Calculated properties

As2 Cd1 Mg2 [P-4m2] / PW91 / cell volume per atom 22.1 Å³/atom
Mo2 S1 Se3 [P3m1] / PBE+D3(BJ) / cell volume per atom 19.0 Å³/atom
Co1 Ni1 Ru1 [P3m1] / GGA-PBE / cell volume per atom 12.1 Å³/atom
Hg2 S1 Se1 [P3m1] / GGA-PBE / cell volume per atom 29.1 Å³/atom
Nb₂AlC MAX phase [P6₃/mmc] / PET-OMat-S (machine-learned potential) / cell volume per atom 14.8 Å³/atom
Al2 Ga1 In1 P4 [R3m], 2 + 2 superlattice / GGA-PBEsol / cell volume per atom 21.5 Å³/atom
C4 Si2 Ta1 W1 [P222₁], 2 + 2 superlattice / PET-OMAD-S (machine-learned potential) / cell volume per atom 11.8 Å³/atom
ZrHfTiPdSi4 [Pm], 1 + 1 superlattice / PET-OMat-S (machine-learned potential) / cell volume per atom 16.2 Å³/atom